First-principles data

ωB97M-V/SMD//B3LYP-D4 predicts that Si–N bond cleavage by HF together with H3O⁺ in the silicon nitride cluster model Si(NH2)3-NHSi(OH)3 in aqueous solution (3 further explicit waters, etchant at 1 mol/L, its parts already together, associative path) (remark: this method missed its lab check; probably overstates the barrier, as another protonated group would leave first; ωB97M-V's Si-N barriers are far below those from measured etch rates) has a gas-phase electronic contribution to the activation free energy at 25 °C of 137.2 kJ/mol, a continuum solvation component of the Gibbs free energy barrier at 25 °C of -82.3 kJ/mol, a ΔZPE‡ at 25 °C of -0.9 kJ/mol, a thermal enthalpy contribution to the Gibbs free energy of activation at 25 °C of -3.0 kJ/mol and a contribution of the entropy of activation to ΔG‡ at 25 °C (−TΔS‡) of 5.8 kJ/mol.
ωB97M-V/SMD//B3LYP-D4 predicts that the cleavage by aqueous HCl of the Zr–N bond in a ZrF3-NH2 cluster modeling the oxidized surface of zirconium nitride (3 further explicit waters, etchant at 1 mol/L, its parts already together, a path on which the metal first binds the new group) (remark: this method missed its lab check; the metal has fewer neighbors than in many solids, so may react far more easily than its film; the metal may hold too few waters; ωB97M-V's barriers on metals are below measured ones) has a gas-phase electronic contribution to the activation free energy at 25 °C of 79.7 kJ/mol, a continuum solvation component of the Gibbs free energy barrier at 25 °C of -24.0 kJ/mol, a ΔZPE‡ at 25 °C of -7.1 kJ/mol, a thermal enthalpy contribution to the Gibbs free energy of activation at 25 °C of 2.0 kJ/mol and a contribution of the entropy of activation to ΔG‡ at 25 °C (−TΔS‡) of -4.9 kJ/mol.
ωB97M-V/SMD//B3LYP-D4 gives neutral Si–N hydrolysis of SiF3-N(SiH3)2 (Si3N4 cluster model) in water (6 further explicit waters, in pure water, associative path) (remark: this method missed its lab check; the vibrations don't confirm a saddle; ωB97M-V's Si-N barriers are far below those from measured etch rates) a gas-phase electronic contribution to the activation free energy at 25 °C of -8.9 kJ/mol, a continuum solvation component of the Gibbs free energy barrier at 25 °C of -13.9 kJ/mol, a ΔZPE‡ at 25 °C of 6.9 kJ/mol, a thermal enthalpy contribution to the Gibbs free energy of activation at 25 °C of 0.6 kJ/mol and a contribution of the entropy of activation to ΔG‡ at 25 °C (−TΔS‡) of 48.7 kJ/mol.
ωB97M-V/SMD//B3LYP-D4 predicts that Si–Si bond rupture in aqueous medium with HF2⁻ as the etching species (silicon represented by the cluster Si(OH)3–SiF3) (3 further explicit waters, etchant at 1 mol/L, associative path) (remark: this method missed its lab check) has a gas-phase electronic contribution to the activation free energy at 25 °C of -137.9 kJ/mol, a continuum solvation component of the Gibbs free energy barrier at 25 °C of 100.2 kJ/mol, a ΔZPE‡ at 25 °C of 9.0 kJ/mol, a thermal enthalpy contribution to the Gibbs free energy of activation at 25 °C of -0.4 kJ/mol and a contribution of the entropy of activation to ΔG‡ at 25 °C (−TΔS‡) of 54.5 kJ/mol.
ωB97M-V/SMD//B3LYP-D4 predicts that the SiF3-N(SiH3)2 + H3O⁺ acid hydrolysis reaction in water (Si–N cleavage, silicon nitride cluster model) (4 further explicit waters, etchant at 1 mol/L, associative path) (remark: this method missed its lab check; probably too high, as the hydronium must stay beside the bond; ωB97M-V's Si-N barriers are far below those from measured etch rates) has a gas-phase electronic contribution to the activation free energy at 25 °C of 42.8 kJ/mol, a continuum solvation component of the Gibbs free energy barrier at 25 °C of -43.1 kJ/mol, a ΔZPE‡ at 25 °C of -3.4 kJ/mol, a thermal enthalpy contribution to the Gibbs free energy of activation at 25 °C of -2.5 kJ/mol and a contribution of the entropy of activation to ΔG‡ at 25 °C (−TΔS‡) of 60.1 kJ/mol.
ωB97M-V/SMD//B3LYP-D4 predicts that the attack of the F⁻ ion on Si(SiH3)3–Br (a cluster mimicking halogen-etched silicon) with Si–Br bond cleavage under aqueous conditions (no further explicit waters, etchant at 1 mol/L, direct path with no adduct) (remark: this method missed its lab check; rough, as its top isn't a saddle; with so few waters the barrier may be far off) has a gas-phase electronic contribution to the activation free energy at 25 °C of -95.2 kJ/mol, a continuum solvation component of the Gibbs free energy barrier at 25 °C of 89.0 kJ/mol, a ΔZPE‡ at 25 °C of 1.4 kJ/mol, a thermal enthalpy contribution to the Gibbs free energy of activation at 25 °C of 0.1 kJ/mol and a contribution of the entropy of activation to ΔG‡ at 25 °C (−TΔS‡) of 24.0 kJ/mol.
ωB97M-V/SMD//B3LYP-D4 predicts that the cleavage of the Si–O bond by aqueous OH⁻ in the SiF3-OSiH3 cluster model of SiO2 (4 further explicit waters, etchant at 1 mol/L, associative path) (remark: this method missed its lab check) has a gas-phase electronic contribution to the activation free energy at 25 °C of 100.2 kJ/mol, a continuum solvation component of the Gibbs free energy barrier at 25 °C of -41.6 kJ/mol, a ΔZPE‡ at 25 °C of -1.5 kJ/mol, a thermal enthalpy contribution to the Gibbs free energy of activation at 25 °C of -6.3 kJ/mol and a contribution of the entropy of activation to ΔG‡ at 25 °C (−TΔS‡) of 15.0 kJ/mol.
ωB97M-V/SMD//B3LYP-D4 predicts that the cleavage of the Si–N bond by aqueous H2PO4⁻ in the Si(CH3)3-NHSiH3 cluster model of SiCN (3 further explicit waters, etchant at 1 mol/L, direct path with no adduct) (remark: this method missed its lab check; ωB97M-V's Si-N barriers are far below those from measured etch rates) has a gas-phase electronic contribution to the activation free energy at 25 °C of 196.8 kJ/mol, a continuum solvation component of the Gibbs free energy barrier at 25 °C of -176.1 kJ/mol, a ΔZPE‡ at 25 °C of 11.4 kJ/mol, a thermal enthalpy contribution to the Gibbs free energy of activation at 25 °C of 0.4 kJ/mol and a contribution of the entropy of activation to ΔG‡ at 25 °C (−TΔS‡) of 52.2 kJ/mol.
ωB97M-V/SMD//B3LYP-D4 gives aqueous HF–HCl etching of the Si-O bond of Si(OH)2-O in the ring cluster Si(OH)2O(SiH2O) (model of strained SiO2) (3 further explicit waters, etchant at 1 mol/L, its parts already together, associative path) (remark: this method missed its lab check) a gas-phase electronic contribution to the activation free energy at 25 °C of -64.0 kJ/mol, a continuum solvation component of the Gibbs free energy barrier at 25 °C of 28.9 kJ/mol, a ΔZPE‡ at 25 °C of 9.5 kJ/mol, a thermal enthalpy contribution to the Gibbs free energy of activation at 25 °C of -0.1 kJ/mol and a contribution of the entropy of activation to ΔG‡ at 25 °C (−TΔS‡) of 53.0 kJ/mol.
ωB97M-V/SMD//B3LYP-D4 gives the aqueous Si-N bond scission in Si(OSiH3)(NH2)2-NHSiH3, a silicon oxynitride cluster, by HF in the presence of HCl (3 further explicit waters, etchant at 1 mol/L, its parts already together, associative path) (remark: this method missed its lab check; probably overstates the barrier, as another protonated group would leave first; ωB97M-V's Si-N barriers are far below those from measured etch rates) a gas-phase electronic contribution to the activation free energy at 25 °C of 49.0 kJ/mol, a continuum solvation component of the Gibbs free energy barrier at 25 °C of -17.0 kJ/mol, a ΔZPE‡ at 25 °C of -6.9 kJ/mol, a thermal enthalpy contribution to the Gibbs free energy of activation at 25 °C of -6.4 kJ/mol and a contribution of the entropy of activation to ΔG‡ at 25 °C (−TΔS‡) of 14.6 kJ/mol.
ωB97M-V/SMD//B3LYP-D4 predicts that Sc–O bond cleavage in ScF2(H2O)-OSc(OH)2(H2O) (a cluster model of Sc2O3) by H2O2 in aqueous solution with the reagent's O–O bond left intact (3 further explicit waters, etchant at 1 mol/L, a path on which the metal first binds the new group) (remark: this method missed its lab check; the metal has fewer neighbors than in many solids, so may react far more easily than its film; the metal may hold too few waters; ωB97M-V's barriers on metals are below measured ones; forms with a further bridge, which can be much lower, were left out) has a gas-phase electronic contribution to the activation free energy at 25 °C of 78.5 kJ/mol, a continuum solvation component of the Gibbs free energy barrier at 25 °C of -34.5 kJ/mol, a ΔZPE‡ at 25 °C of 0.3 kJ/mol, a thermal enthalpy contribution to the Gibbs free energy of activation at 25 °C of -5.3 kJ/mol and a contribution of the entropy of activation to ΔG‡ at 25 °C (−TΔS‡) of 10.7 kJ/mol.
ωB97M-V/SMD//B3LYP-D4 gives acid-promoted Si-O bond cleavage of Si(CF3)(OH)2-OSiH3 by H3O⁺ in aqueous solution, a cluster model for low-k dielectrics and silane monolayers (3 further explicit waters, etchant at 1 mol/L, associative path) (remark: this method missed its lab check; probably too high, as the hydronium must stay beside the bond) a gas-phase electronic contribution to the activation free energy at 25 °C of -17.4 kJ/mol, a continuum solvation component of the Gibbs free energy barrier at 25 °C of 33.4 kJ/mol, a ΔZPE‡ at 25 °C of 6.4 kJ/mol, a thermal enthalpy contribution to the Gibbs free energy of activation at 25 °C of -4.2 kJ/mol and a contribution of the entropy of activation to ΔG‡ at 25 °C (−TΔS‡) of 64.4 kJ/mol.
ωB97M-V/SMD//B3LYP-D4 gives the aqueous oxidation of the Si-Sb bond of SiH2(OH)-SbH2 (a cluster model of antimony-doped silicon) by peracetic acid (3 further explicit waters, etchant at 1 mol/L, multistep oxidation) (remark: this method missed its lab check) a gas-phase electronic contribution to the activation free energy at 25 °C of 87.6 kJ/mol, a continuum solvation component of the Gibbs free energy barrier at 25 °C of -54.9 kJ/mol, a ΔZPE‡ at 25 °C of 1.3 kJ/mol, a thermal enthalpy contribution to the Gibbs free energy of activation at 25 °C of -1.2 kJ/mol and a contribution of the entropy of activation to ΔG‡ at 25 °C (−TΔS‡) of 53.4 kJ/mol.
ωB97M-V/SMD//B3LYP-D4 gives the aqueous cleavage of the Si-O bond of Si(CH3)(OH)2-OSiH3 (a cluster model of a low-k organosilicate) by HF2⁻ (6 further explicit waters, etchant at 1 mol/L, associative path) (remark: this method missed its lab check) a gas-phase electronic contribution to the activation free energy at 25 °C of -17.6 kJ/mol, a continuum solvation component of the Gibbs free energy barrier at 25 °C of 19.9 kJ/mol, a ΔZPE‡ at 25 °C of 8.2 kJ/mol, a thermal enthalpy contribution to the Gibbs free energy of activation at 25 °C of -1.4 kJ/mol and a contribution of the entropy of activation to ΔG‡ at 25 °C (−TΔS‡) of 56.3 kJ/mol.
ωB97M-V/SMD//B3LYP-D4 gives Si–Si bond rupture in aqueous medium with OH⁻ as the etching species (silicon represented by the cluster SiH2(SiH3)–SiH3) (4 further explicit waters, etchant at 1 mol/L, associative path) (remark: this method missed its lab check) a gas-phase electronic contribution to the activation free energy at 25 °C of -38.4 kJ/mol, a continuum solvation component of the Gibbs free energy barrier at 25 °C of 24.7 kJ/mol, a ΔZPE‡ at 25 °C of 9.9 kJ/mol, a thermal enthalpy contribution to the Gibbs free energy of activation at 25 °C of 0.6 kJ/mol and a contribution of the entropy of activation to ΔG‡ at 25 °C (−TΔS‡) of 51.3 kJ/mol.
ωB97M-V/SMD//B3LYP-D4 predicts that aqueous Zr–N bond cleavage by HF and H3O⁺ in the ZrF3-NHZr(OH)3 cluster model of an oxidized zirconium nitride surface (3 further explicit waters, etchant at 1 mol/L, its parts already together, a path on which the metal first binds the new group) (remark: this method missed its lab check; the metal has fewer neighbors than in many solids, so may react far more easily than its film; the metal may hold too few waters; ωB97M-V's barriers on metals are below measured ones; forms with a further bridge, which can be much lower, were left out) has a gas-phase electronic contribution to the activation free energy at 25 °C of 19.3 kJ/mol, a continuum solvation component of the Gibbs free energy barrier at 25 °C of 34.5 kJ/mol, a ΔZPE‡ at 25 °C of -5.6 kJ/mol, a thermal enthalpy contribution to the Gibbs free energy of activation at 25 °C of 1.8 kJ/mol and a contribution of the entropy of activation to ΔG‡ at 25 °C (−TΔS‡) of -3.7 kJ/mol.
ωB97M-V/SMD//B3LYP-D4 gives F⁻-mediated splitting of ScCl2(H2O)-OSc(OH)2(H2O) (Sc2O3 model cluster) at its Sc–O bond under aqueous conditions (3 further explicit waters, etchant at 1 mol/L, a path on which the metal first binds the new group) (remark: this method missed its lab check; another path, with a much lower barrier, may be taken instead; the metal has fewer neighbors than in many solids, so may react far more easily than its film; the metal may hold too few waters; ωB97M-V's barriers on metals are below measured ones; forms with a further bridge, which can be much lower, were left out) a gas-phase electronic contribution to the activation free energy at 25 °C of 3.1 kJ/mol, a continuum solvation component of the Gibbs free energy barrier at 25 °C of 55.2 kJ/mol, a ΔZPE‡ at 25 °C of -8.3 kJ/mol, a thermal enthalpy contribution to the Gibbs free energy of activation at 25 °C of -2.4 kJ/mol and a contribution of the entropy of activation to ΔG‡ at 25 °C (−TΔS‡) of 3.5 kJ/mol.
ωB97M-V/SMD//B3LYP-D4 gives the aqueous-phase H2SO5 oxidation of the Si(SiH3)2F-SiH3 cluster model of Si at its Si-Si bond (3 further explicit waters, etchant at 1 mol/L, its parts already together, multistep oxidation) (remark: this method missed its lab check) a gas-phase electronic contribution to the activation free energy at 25 °C of 179.2 kJ/mol, a continuum solvation component of the Gibbs free energy barrier at 25 °C of -132.6 kJ/mol, a ΔZPE‡ at 25 °C of 1.0 kJ/mol, a thermal enthalpy contribution to the Gibbs free energy of activation at 25 °C of -0.1 kJ/mol and a contribution of the entropy of activation to ΔG‡ at 25 °C (−TΔS‡) of 55.6 kJ/mol.
ωB97M-V/SMD//B3LYP-D4 predicts that the aqueous cleavage of the Si-Si bond of Si(SiH3)(OH)2-SiH3 (a cluster model of silicon) by HF2⁻ (no further explicit waters, etchant at 1 mol/L, associative path) (remark: this method missed its lab check; with so few waters the barrier may be far off) has a gas-phase electronic contribution to the activation free energy at 25 °C of 9.9 kJ/mol, a continuum solvation component of the Gibbs free energy barrier at 25 °C of 27.5 kJ/mol, a ΔZPE‡ at 25 °C of -1.7 kJ/mol, a thermal enthalpy contribution to the Gibbs free energy of activation at 25 °C of 0.4 kJ/mol and a contribution of the entropy of activation to ΔG‡ at 25 °C (−TΔS‡) of -2.7 kJ/mol.
ωB97M-V/SMD//B3LYP-D4 predicts that Sc-N bond breaking by HF(aq) in ScN modeled as a Sc(OH)2(H2O)-NHSc(OH)2(H2O) cluster (3 further explicit waters, etchant at 1 mol/L, a path on which the metal first binds the new group) (remark: this method missed its lab check; the metal has fewer neighbors than in many solids, so may react far more easily than its film; the metal may hold too few waters; ωB97M-V's barriers on metals are below measured ones; forms with a further bridge, which can be much lower, were left out) has a gas-phase electronic contribution to the activation free energy at 25 °C of 10.6 kJ/mol, a continuum solvation component of the Gibbs free energy barrier at 25 °C of 29.8 kJ/mol, a ΔZPE‡ at 25 °C of 5.6 kJ/mol, a thermal enthalpy contribution to the Gibbs free energy of activation at 25 °C of -10.4 kJ/mol and a contribution of the entropy of activation to ΔG‡ at 25 °C (−TΔS‡) of 22.3 kJ/mol.
ωB97M-V/SMD//B3LYP-D4 predicts that aqueous H2O2/NH3 oxidation of the edge SiHF-Si bond on an H-terminated Si10 cage representing Si(100) (3 further explicit waters, etchant at 1 mol/L, its parts already together, multistep oxidation) (remark: this method missed its lab check) has a gas-phase electronic contribution to the activation free energy at 25 °C of 15.1 kJ/mol, a continuum solvation component of the Gibbs free energy barrier at 25 °C of 24.2 kJ/mol, a ΔZPE‡ at 25 °C of -9.3 kJ/mol, a thermal enthalpy contribution to the Gibbs free energy of activation at 25 °C of 1.6 kJ/mol and a contribution of the entropy of activation to ΔG‡ at 25 °C (−TΔS‡) of -6.0 kJ/mol.
ωB97M-V/SMD//B3LYP-D4 gives the aqueous cleavage of the Si-C bond of Si(OH)2F-CH2SiH3 (a cluster model of SiC or SiCO) by OH⁻ with N(CH3)4⁺ (3 further explicit waters, etchant at 1 mol/L, its parts already together, associative path) (remark: this method missed its lab check) a gas-phase electronic contribution to the activation free energy at 25 °C of 92.1 kJ/mol, a continuum solvation component of the Gibbs free energy barrier at 25 °C of 22.5 kJ/mol, a ΔZPE‡ at 25 °C of -5.3 kJ/mol, a thermal enthalpy contribution to the Gibbs free energy of activation at 25 °C of -3.0 kJ/mol and a contribution of the entropy of activation to ΔG‡ at 25 °C (−TΔS‡) of 8.2 kJ/mol.
ωB97M-V/SMD//B3LYP-D4 predicts that the cleavage of the Ge–O bond of Ge(OH)3-OH by F⁻ in water (3 further explicit waters, etchant at 1 mol/L, associative path) (remark: this method missed its lab check) has a gas-phase electronic contribution to the activation free energy at 25 °C of -91.0 kJ/mol, a continuum solvation component of the Gibbs free energy barrier at 25 °C of 90.4 kJ/mol and a ΔZPE‡ at 25 °C of 8.6 kJ/mol.
ωB97M-V/SMD//B3LYP-D4 gives the aqueous oxidation of the Si-Sb bond of SiH2(OH)-SbH2 (a cluster model of antimony-doped silicon) by H2O2 with F⁻ (3 further explicit waters, etchant at 1 mol/L, its parts already together, multistep oxidation) (remark: this method missed its lab check) a gas-phase electronic contribution to the activation free energy at 25 °C of -24.4 kJ/mol, a continuum solvation component of the Gibbs free energy barrier at 25 °C of 53.3 kJ/mol, a ΔZPE‡ at 25 °C of -7.0 kJ/mol, a thermal enthalpy contribution to the Gibbs free energy of activation at 25 °C of 3.2 kJ/mol and a contribution of the entropy of activation to ΔG‡ at 25 °C (−TΔS‡) of 43.5 kJ/mol.
ωB97M-V/SMD//B3LYP-D4 gives the aqueous cleavage of the Sn-O bond of Sn(CH3)2(OH)-OSn(OH)2CH3 (a cluster model of a tin-oxo resist) by H2O2 (keeping its O-O bond) (3 further explicit waters, etchant at 1 mol/L, a path on which the metal first binds the new group) (remark: this method missed its lab check; rough, as its top isn't a saddle; the metal has fewer neighbors than in many solids, so may react far more easily than its film; the metal may hold too few waters; ωB97M-V's barriers on metals are below measured ones; forms with a further bridge, which can be much lower, were left out) a gas-phase electronic contribution to the activation free energy at 25 °C of 20.9 kJ/mol, a continuum solvation component of the Gibbs free energy barrier at 25 °C of 3.9 kJ/mol, a ΔZPE‡ at 25 °C of -2.1 kJ/mol, a thermal enthalpy contribution to the Gibbs free energy of activation at 25 °C of -0.8 kJ/mol and a contribution of the entropy of activation to ΔG‡ at 25 °C (−TΔS‡) of 0.2 kJ/mol.
ωB97M-V/SMD//B3LYP-D4 predicts that Y-O bond breaking by HF(aq) in Y2O3 modeled as an YCl2(H2O)-OY(OH)2(H2O) cluster (3 further explicit waters, etchant at 1 mol/L, a path on which the metal first binds the new group) (remark: this method missed its lab check; another path, with a much lower barrier, may be taken instead; the metal has fewer neighbors than in many solids, so may react far more easily than its film; the metal may hold too few waters; ωB97M-V's barriers on metals are below measured ones; forms with a further bridge, which can be much lower, were left out) has a gas-phase electronic contribution to the activation free energy at 25 °C of 34.5 kJ/mol, a continuum solvation component of the Gibbs free energy barrier at 25 °C of 20.6 kJ/mol, a ΔZPE‡ at 25 °C of -3.7 kJ/mol, a thermal enthalpy contribution to the Gibbs free energy of activation at 25 °C of -4.5 kJ/mol and a contribution of the entropy of activation to ΔG‡ at 25 °C (−TΔS‡) of 7.8 kJ/mol.
ωB97M-V/SMD//B3LYP-D4 gives Ti-O bond breaking by HF(aq) in TiO2 modeled as a Ti(OH)3-OTi(OH)3 cluster (1 further explicit water, etchant at 1 mol/L, a path on which the metal first binds the new group) (remark: this method missed its lab check; the metal has fewer neighbors than in many solids, so may react far more easily than its film; the metal may hold too few waters; ωB97M-V's barriers on metals are below measured ones; forms with a further bridge, which can be much lower, were left out) a gas-phase electronic contribution to the activation free energy at 25 °C of 63.1 kJ/mol, a continuum solvation component of the Gibbs free energy barrier at 25 °C of -23.0 kJ/mol, a ΔZPE‡ at 25 °C of 10.9 kJ/mol, a thermal enthalpy contribution to the Gibbs free energy of activation at 25 °C of -8.2 kJ/mol and a contribution of the entropy of activation to ΔG‡ at 25 °C (−TΔS‡) of 16.5 kJ/mol.
ωB97M-V/SMD//B3LYP-D4 gives the aqueous oxidation of the Si-As bond of SiF3-AsH2 (a cluster model of arsenic-doped silicon) by peracetic acid (3 further explicit waters, etchant at 1 mol/L, multistep oxidation) (remark: this method missed its lab check) a gas-phase electronic contribution to the activation free energy at 25 °C of 16.0 kJ/mol, a continuum solvation component of the Gibbs free energy barrier at 25 °C of -6.8 kJ/mol, a ΔZPE‡ at 25 °C of 3.4 kJ/mol, a thermal enthalpy contribution to the Gibbs free energy of activation at 25 °C of -0.9 kJ/mol and a contribution of the entropy of activation to ΔG‡ at 25 °C (−TΔS‡) of 56.8 kJ/mol.
ωB97M-V/SMD//B3LYP-D4 predicts that the aqueous cleavage of the Si-O bond of Si(CH3)F2-OSiH3 (a cluster model of a low-k organosilicate) by water (helped by H3PO4) (3 further explicit waters, etchant at 1 mol/L, associative path) (remark: this method missed its lab check) has a gas-phase electronic contribution to the activation free energy at 25 °C of -13.4 kJ/mol, a continuum solvation component of the Gibbs free energy barrier at 25 °C of 20.9 kJ/mol, a ΔZPE‡ at 25 °C of -5.0 kJ/mol, a thermal enthalpy contribution to the Gibbs free energy of activation at 25 °C of -1.9 kJ/mol and a contribution of the entropy of activation to ΔG‡ at 25 °C (−TΔS‡) of 60.5 kJ/mol.
ωB97M-V/SMD//B3LYP-D4 gives the cleavage of the Si–N bond in the silicon nitride model cluster Si(NH2)(OH)2-N(SiH3)2 by aqueous OH⁻ in the presence of N(CH3)4⁺ (3 further explicit waters, etchant at 1 mol/L, its parts already together, associative path) (remark: this method missed its lab check; ωB97M-V's Si-N barriers are far below those from measured etch rates) a gas-phase electronic contribution to the activation free energy at 25 °C of 43.6 kJ/mol, a continuum solvation component of the Gibbs free energy barrier at 25 °C of 11.8 kJ/mol, a ΔZPE‡ at 25 °C of -3.2 kJ/mol, a thermal enthalpy contribution to the Gibbs free energy of activation at 25 °C of -2.7 kJ/mol and a contribution of the entropy of activation to ΔG‡ at 25 °C (−TΔS‡) of 7.6 kJ/mol.
ωB97M-V/SMD//B3LYP-D4 gives the aqueous acid hydrolysis with H3O⁺ of the Hf–O bond of Hf(OSiH3)2(OH)–OSiH3 (cluster model of Hf silicate) (3 further explicit waters, etchant at 1 mol/L, hydrolysis) (remark: this method missed its lab check; the metal has fewer neighbors than in many solids, so may react far more easily than its film; the metal may hold too few waters; ωB97M-V's barriers on metals are below measured ones; forms with a further bridge, which can be much lower, were left out) a gas-phase electronic contribution to the activation free energy at 25 °C of 48.9 kJ/mol, a continuum solvation component of the Gibbs free energy barrier at 25 °C of 6.0 kJ/mol, a ΔZPE‡ at 25 °C of -6.2 kJ/mol, a thermal enthalpy contribution to the Gibbs free energy of activation at 25 °C of -1.3 kJ/mol and a contribution of the entropy of activation to ΔG‡ at 25 °C (−TΔS‡) of 8.9 kJ/mol.
ωB97M-V/SMD//B3LYP-D4 predicts that the aqueous cleavage of the Ta-O bond of TaO(OH)2-OTaO(OH)2 (a cluster model of Ta2O5) by HF2⁻ (3 further explicit waters, etchant at 1 mol/L, a path on which the metal first binds the new group) (remark: this method missed its lab check; the metal has fewer neighbors than in many solids, so may react far more easily than its film; the metal may hold too few waters; ωB97M-V's barriers on metals are below measured ones; forms with a further bridge, which can be much lower, were left out) has a gas-phase electronic contribution to the activation free energy at 25 °C of 65.6 kJ/mol, a continuum solvation component of the Gibbs free energy barrier at 25 °C of -0.7 kJ/mol, a ΔZPE‡ at 25 °C of 0.2 kJ/mol, a thermal enthalpy contribution to the Gibbs free energy of activation at 25 °C of -3.8 kJ/mol and a contribution of the entropy of activation to ΔG‡ at 25 °C (−TΔS‡) of 7.5 kJ/mol.